Formula; Case; Theory; Remark; Result
OH/H-terminated Si(100)-(2×1) (one of each per dimer, all OH on the same side of the dimer row); those unreacted Si-H bonds that were held in place (3 per cell) around the step O-H* + O-HfCl3* → (O)2HfCl2* + HCl (earlier: HfCl4 binds at O-H and loses Cl as HCl), computational cell 1.2 nm² in area; finite-field PBEsol; "not checked against measurements; each bond is taken as a local mode"; summed infrared intensity of their stretches (before the step, field normal to the surface) 17 km/mol
α-cristobalite SiO2(101) with a single-silanol density of 4.9 nm⁻²; those unreacted O-H bonds that were held in place (4 per cell) around the step O-Ru(C5H5)* + H2O → O-Ru(OH)* + CpH (earlier: RuCp2 binds at O-H and loses Cp as CpH), computational cell 1.6 nm² in area; finite-field PBEsol; "not checked against measurements; the product may have lower forms; each bond is taken as a local mode"; summed infrared intensity of their stretches (after the step, field normal to the surface) 27 km/mol